amorphous gallium zinc oxide with an atomic Ga:Zn ratio of 1:2, O atom (bonded to 1 Ga and 3 Zn; 3.30 Å from the defect) at an O vacancy (charge +2; the missing O was bonded to 4 Zn; nearest metals Zn at 2.1 Å, Zn at 2.4 Å, Zn at 2.5 Å, Zn at 2.9 Å and Ga at 3.0 Å) / r2SCAN (remark: not checked against measurements; a learned potential made the glass; includes a lasting rearrangement of the glass; without the cell's charged background, about 0.2 eV higher per unit of positive charge; with the core hole its sign may differ) / initial-state O 1s core-level shift (CLS) from the mean O binding energy in the defect-free film: 0.20 eV / defect-induced initial-state shift in the O 1s binding energy of the same atom: 0.03 eV
amorphous InGaZnO_x (In/Ga/Zn molar ratio 1/1/2), O atom (bonded to 1 In and 2 Zn; 3.74 Å from the defect) at an O vacancy holding one H (charge -1; as H on metal; the missing O was bonded to 1 Ga and 2 Zn; nearest metals Ga at 1.8 Å, Zn at 2.0 Å, Zn at 2.6 Å, Zn at 3.2 Å and Zn at 3.7 Å) / r2SCAN (remark: not checked against measurements; a learned potential made the glass; it may ionize in a larger cell; metals trap two of the electrons, and in HSE06 such forms are almost never as stable as charge +1; includes a lasting rearrangement of the glass; without the cell's charged background, about 0.2 eV higher per unit of positive charge; with the core hole its sign may differ) / initial-state O 1s core-level shift (CLS) from the mean O binding energy in the defect-free film: -0.46 eV / defect-induced initial-state shift in the O 1s binding energy of the same atom: 0.02 eV
amorphous InGaZnO_x (In/Ga/Zn molar ratio 4/1/1), O atom (bonded to 1 In and 2 Ga; 2.47 Å from the defect) at an O vacancy holding one H (charge -1; as H on metal; the missing O was bonded to 1 In and 2 Ga; nearest metals Zn at 1.7 Å, In at 1.8 Å, In at 2.3 Å, In at 2.4 Å and Ga at 3.5 Å) / r2SCAN (remark: not checked against measurements; a learned potential made the glass; metals trap two of the electrons, and in HSE06 such forms are almost never as stable as charge +1; without the cell's charged background, about 0.2 eV higher per unit of positive charge; with the core hole its sign may differ) / initial-state O 1s core-level shift (CLS) from the mean O binding energy in the defect-free film: 0.17 eV / defect-induced initial-state shift in the O 1s binding energy of the same atom: 0.03 eV
amorphous InGaZnO4 (cooled at 3 K/ps), O atom (bonded to 3 In and 1 Ga; 3.69 Å from the defect) at interstitial H (charge +1; as a hydroxyl; nearest metals Zn at 2.3 Å, Ga at 2.4 Å, In at 2.5 Å, In at 2.8 Å and Zn at 3.0 Å) / r2SCAN (remark: not checked against measurements; a learned potential made the glass; includes a lasting rearrangement of the glass; without the cell's charged background, about 0.2 eV higher per unit of positive charge; with the core hole its sign may differ) / initial-state O 1s core-level shift (CLS) from the mean O binding energy in the defect-free film: 0.29 eV / defect-induced initial-state shift in the O 1s binding energy of the same atom: 0.01 eV
amorphous In-Ga-Zn oxide (In:Ga:Zn = 4:2:3), O atom (bonded to 1 In, 1 Ga and 2 Zn; 3.24 Å from the defect) at an O vacancy (charge 0; the missing O was bonded to 1 In, 1 Ga and 1 Zn; nearest metals In at 1.4 Å, Zn at 1.9 Å, Zn at 2.7 Å, Ga at 3.1 Å and In at 3.4 Å) / r2SCAN (remark: not checked against measurements; a learned potential made the glass; with the core hole its sign may differ) / initial-state O 1s core-level shift (CLS) from the mean O binding energy in the defect-free film: 0.28 eV / defect-induced initial-state shift in the O 1s binding energy of the same atom: -0.08 eV
amorphous InGaZnO_x (In/Ga/Zn molar ratio 2/1/2), O atom (bonded to 4 In; 3.58 Å from the defect) at an O vacancy holding one H (charge -1; as H on metal; the missing O was bonded to 3 In; nearest metals In at 2.1 Å, In at 2.1 Å, In at 2.2 Å, Ga at 3.3 Å and In at 3.3 Å) / r2SCAN (remark: not checked against measurements; a learned potential made the glass; metals trap two of the electrons, and in HSE06 such forms are almost never as stable as charge +1; without the cell's charged background, about 0.2 eV higher per unit of positive charge; with the core hole its sign may differ) / initial-state O 1s core-level shift (CLS) from the mean O binding energy in the defect-free film: -0.24 eV / defect-induced initial-state shift in the O 1s binding energy of the same atom: -0.42 eV
amorphous In-Ga-Zn oxide (In:Ga:Zn = 5:1:3), O atom (bonded to 2 In and 3 Zn; 3.15 Å from the defect) at interstitial H (charge -1; as H on metal; nearest metals Zn at 1.7 Å, In at 1.9 Å, In at 2.9 Å, Zn at 3.1 Å and In at 3.5 Å) / r2SCAN (remark: not checked against measurements; a learned potential made the glass; usually not the lowest form at this charge; includes a lasting rearrangement of the glass; without the cell's charged background, about 0.2 eV higher per unit of positive charge; with the core hole its sign may differ) / initial-state O 1s core-level shift (CLS) from the mean O binding energy in the defect-free film: -0.01 eV / defect-induced initial-state shift in the O 1s binding energy of the same atom: 0.22 eV
amorphous gallium zinc oxide with an atomic Ga:Zn ratio of 5:1, O atom (bonded to 2 Ga and 1 Zn; 3.58 Å from the defect) at interstitial H (charge -1; as H on metal; nearest metals Ga at 1.6 Å, Ga at 2.5 Å, Ga at 2.8 Å, Ga at 3.0 Å and Ga at 3.3 Å) / r2SCAN (remark: not checked against measurements; a learned potential made the glass; usually not the lowest form at this charge; without the cell's charged background, about 0.2 eV higher per unit of positive charge; with the core hole its sign may differ) / initial-state O 1s core-level shift (CLS) from the mean O binding energy in the defect-free film: 0.53 eV / defect-induced initial-state shift in the O 1s binding energy of the same atom: 0.15 eV
amorphous In-Ga-Zn oxide (In:Ga:Zn = 2:2:1), O atom (neighbours Ga at 1.94 Å (which has 5 O), In at 2.05 Å (4 O), In at 2.17 Å (6 O), In at 2.34 Å (6 O)), defect-free, quenched sample 7 / r2SCAN (remark: not checked against measurements; a learned potential made the glass) / initial-state O 1s core-level shift (CLS) from the mean O binding energy in the defect-free film: 0.52 eV
amorphous indium zinc oxide with an atomic In:Zn ratio of 5:1, O atom (bonded to 4 In; 2.86 Å from the defect) at an O vacancy (charge +2; the missing O was bonded to 3 In; nearest metals In at 2.0 Å, In at 2.3 Å, In at 2.7 Å, In at 3.2 Å and In at 3.3 Å) / r2SCAN (remark: not checked against measurements; a learned potential made the glass; without the cell's charged background, about 0.2 eV higher per unit of positive charge; with the core hole its sign may differ) / initial-state O 1s core-level shift (CLS) from the mean O binding energy in the defect-free film: 0.09 eV / defect-induced initial-state shift in the O 1s binding energy of the same atom: 0.20 eV
amorphous InGaZnO_x (In/Ga/Zn molar ratio 2/1/1), O atom (bonded to 3 Ga; 3.43 Å from the defect) at an O vacancy holding one H (charge +1; as H on metal; the missing O was bonded to 2 In, 1 Ga and 1 Zn; nearest metals In at 2.1 Å, Zn at 2.2 Å, In at 2.2 Å, Ga at 2.5 Å and Zn at 3.0 Å) / r2SCAN (remark: not checked against measurements; a learned potential made the glass; without the cell's charged background, about 0.2 eV higher per unit of positive charge; with the core hole its sign may differ) / initial-state O 1s core-level shift (CLS) from the mean O binding energy in the defect-free film: 0.22 eV / defect-induced initial-state shift in the O 1s binding energy of the same atom: 0.10 eV
amorphous InGaZnO_x (In/Ga/Zn molar ratio 1/1/4), O atom (neighbours Zn at 1.90 Å (which has 4 O), Zn at 1.97 Å (4 O), Zn at 1.98 Å (3 O), Zn at 1.99 Å (5 O); 3.06 Å from the defect) at an O vacancy holding one H (charge +1; as H on metal; the missing O was bonded to 4 Zn; nearest metals Zn at 2.0 Å, Zn at 2.0 Å, Zn at 2.0 Å, Zn at 3.0 Å and Zn at 3.4 Å) / r2SCAN (remark: not checked against measurements; a learned potential made the glass; without the cell's charged background, about 0.2 eV higher per unit of positive charge; with the core hole its sign may differ) / initial-state O 1s core-level shift (CLS) from the mean O binding energy in the defect-free film: 0.47 eV / defect-induced initial-state shift in the O 1s binding energy of the same atom: 0.46 eV
amorphous InGaZnO_x (In/Ga/Zn molar ratio 1/3/2), O atom (bonded to 1 In, 1 Ga and 2 Zn; 3.57 Å from the defect) at interstitial H (charge -1; as a hydroxyl; nearest metals Zn at 2.4 Å, In at 2.7 Å, In at 2.8 Å, Ga at 2.8 Å and Ga at 3.0 Å) / r2SCAN (remark: not checked against measurements; a learned potential made the glass; it may ionize in a larger cell; metals trap two of the electrons, and in HSE06 such forms are almost never as stable as charge +1; without the cell's charged background, about 0.2 eV higher per unit of positive charge; with the core hole its sign may differ) / initial-state O 1s core-level shift (CLS) from the mean O binding energy in the defect-free film: 0.14 eV / defect-induced initial-state shift in the O 1s binding energy of the same atom: 0.06 eV
amorphous indium gallium oxide with an atomic In:Ga ratio of 3:1, O atom (bonded to 4 In; 3.47 Å from the defect) at an O vacancy (charge +2; the missing O was bonded to 2 In and 1 Ga; nearest metals In at 2.4 Å, In at 2.5 Å, Ga at 3.0 Å, In at 3.2 Å and Ga at 3.4 Å) / r2SCAN (remark: not checked against measurements; a learned potential made the glass; without the cell's charged background, about 0.2 eV higher per unit of positive charge; with the core hole its sign may differ) / initial-state O 1s core-level shift (CLS) from the mean O binding energy in the defect-free film: -0.21 eV / defect-induced initial-state shift in the O 1s binding energy of the same atom: 0.07 eV
amorphous indium gallium oxide with an atomic In:Ga ratio of 1:1, O atom (bonded to 2 In and 1 Ga; 2.66 Å from the defect) at an O vacancy holding two H (charge +2; as one H on metal and a hydroxyl; the missing O was bonded to 1 In and 2 Ga; nearest metals In at 2.0 Å, Ga at 2.2 Å, Ga at 2.2 Å, Ga at 3.2 Å and In at 3.3 Å) / r2SCAN (remark: not checked against measurements; a learned potential made the glass; the structure isn't a minimum in HSE06; without the cell's charged background, about 0.2 eV higher per unit of positive charge; with the core hole its sign may differ) / initial-state O 1s core-level shift (CLS) from the mean O binding energy in the defect-free film: -0.33 eV / defect-induced initial-state shift in the O 1s binding energy of the same atom: 0.11 eV
SiO2 on the polar faces of 4H-SiC, model's only O atom bonded to one H and one Si in the amorphous SiO2 in a stack / PBEsol on HSE06 geometries (remark: atoms' shifts narrowly missed their lab check; one small model of the interface) / initial-state XPS shift of the O 1s line relative to its mean position within the amorphous SiO2: -0.69 eV
amorphous InGaZnO_x (In/Ga/Zn molar ratio 5/1/6), O atom (bonded to 1 In, 1 Ga and 2 Zn; 3.32 Å from the defect) at an O vacancy holding two H (charge +2; as one H on metal and a hydroxyl; the missing O was bonded to 1 In and 3 Zn; nearest metals Zn at 1.8 Å, In at 2.0 Å, Zn at 2.4 Å, Zn at 2.4 Å and In at 3.6 Å) / r2SCAN (remark: not checked against measurements; a learned potential made the glass; includes a lasting rearrangement of the glass; without the cell's charged background, about 0.2 eV higher per unit of positive charge; with the core hole its sign may differ) / initial-state O 1s core-level shift (CLS) from the mean O binding energy in the defect-free film: 0.21 eV / defect-induced initial-state shift in the O 1s binding energy of the same atom: 0.02 eV
amorphous indium zinc oxide with an atomic In:Zn ratio of 1:3, O atom (bonded to 4 Zn; 3.10 Å from the defect) at an O vacancy (charge 0; the missing O was bonded to 2 In and 2 Zn; nearest metals In at 1.4 Å, Zn at 2.1 Å, In at 2.7 Å, Zn at 3.2 Å and Zn at 3.3 Å) / r2SCAN (remark: not checked against measurements; a learned potential made the glass; includes a lasting rearrangement of the glass; with the core hole its sign may differ) / initial-state O 1s core-level shift (CLS) from the mean O binding energy in the defect-free film: 0.36 eV / defect-induced initial-state shift in the O 1s binding energy of the same atom: 0.05 eV
glassy Ga2O3, O atom (bonded to 3 Ga; 2.49 Å from the defect) at an O vacancy holding one H (charge +1; as H on metal; the missing O was bonded to 3 Ga; nearest metals Ga at 1.8 Å, Ga at 1.8 Å, Ga at 2.6 Å, Ga at 3.1 Å and Ga at 3.4 Å) / r2SCAN (remark: not checked against measurements; a learned potential made the glass; without the cell's charged background, about 0.2 eV higher per unit of positive charge; with the core hole its sign may differ) / initial-state O 1s core-level shift (CLS) from the mean O binding energy in the defect-free film: 0.24 eV / defect-induced initial-state shift in the O 1s binding energy of the same atom: 0.37 eV
glassy In2O3, O atom (bonded to 3 In; to 4 In without the defect; 3.29 Å from the defect) at an O vacancy (charge +2; the missing O was bonded to 3 In; nearest metals In at 2.1 Å, In at 2.5 Å, In at 3.3 Å, In at 3.4 Å and In at 3.5 Å) / r2SCAN (remark: not checked against measurements; a learned potential made the glass; includes a lasting rearrangement of the glass; without the cell's charged background, about 0.2 eV higher per unit of positive charge; with the core hole its sign may differ) / initial-state O 1s core-level shift (CLS) from the mean O binding energy in the defect-free film: 0.00 eV / defect-induced initial-state shift in the O 1s binding energy of the same atom: -0.10 eV
amorphous gallium zinc oxide with an atomic Ga:Zn ratio of 1:1, O atom (bonded to 2 Ga and 2 Zn; to 2 Ga and 1 Zn without the defect; 2.87 Å from the defect) at an O vacancy holding one H (charge +1; as H on metal; the missing O was bonded to 1 Ga and 3 Zn; nearest metals Zn at 1.7 Å, Zn at 1.8 Å, Zn at 2.6 Å, Ga at 3.2 Å and Ga at 3.2 Å) / r2SCAN (remark: not checked against measurements; a learned potential made the glass; includes a lasting rearrangement of the glass; without the cell's charged background, about 0.2 eV higher per unit of positive charge; with the core hole its sign may differ) / initial-state O 1s core-level shift (CLS) from the mean O binding energy in the defect-free film: 0.41 eV / defect-induced initial-state shift in the O 1s binding energy of the same atom: 0.58 eV
amorphous indium zinc oxide with an atomic In:Zn ratio of 1:2, O atom (bonded to 2 In and 2 Zn; 3.05 Å from the defect) at an O vacancy holding two H (charge +2; as one H on metal and a hydroxyl; the missing O was bonded to 2 In and 2 Zn; nearest metals Zn at 1.9 Å, In at 2.0 Å, In at 2.3 Å, Zn at 3.0 Å and Zn at 3.5 Å) / r2SCAN (remark: not checked against measurements; a learned potential made the glass; without the cell's charged background, about 0.2 eV higher per unit of positive charge; with the core hole its sign may differ) / initial-state O 1s core-level shift (CLS) from the mean O binding energy in the defect-free film: 0.28 eV / defect-induced initial-state shift in the O 1s binding energy of the same atom: 0.20 eV
amorphous InGaZnO_x (In/Ga/Zn molar ratio 1/3/6), O atom (bonded to 1 Ga and 2 Zn; 2.88 Å from the defect) at interstitial H (charge -1; as a hydroxyl; nearest metals Zn at 2.5 Å, Zn at 2.6 Å, In at 2.7 Å, Ga at 3.0 Å and Zn at 3.0 Å) / r2SCAN (remark: not checked against measurements; a learned potential made the glass; it may ionize in a larger cell; metals trap two of the electrons, and in HSE06 such forms are almost never as stable as charge +1; includes a lasting rearrangement of the glass; without the cell's charged background, about 0.2 eV higher per unit of positive charge; with the core hole its sign may differ) / initial-state O 1s core-level shift (CLS) from the mean O binding energy in the defect-free film: -0.09 eV / defect-induced initial-state shift in the O 1s binding energy of the same atom: -0.01 eV
amorphous indium gallium oxide with an atomic In:Ga ratio of 1:2, O atom (bonded to 1 In and 2 Ga; 2.72 Å from the defect) at an O vacancy holding one H (charge -1; as H on metal; the missing O was bonded to 4 In; nearest metals In at 2.0 Å, In at 2.1 Å, In at 2.2 Å, In at 2.8 Å and Ga at 3.3 Å) / r2SCAN (remark: not checked against measurements; a learned potential made the glass; metals trap two of the electrons, and in HSE06 such forms are almost never as stable as charge +1; without the cell's charged background, about 0.2 eV higher per unit of positive charge; with the core hole its sign may differ) / initial-state O 1s core-level shift (CLS) from the mean O binding energy in the defect-free film: -0.23 eV / defect-induced initial-state shift in the O 1s binding energy of the same atom: -0.38 eV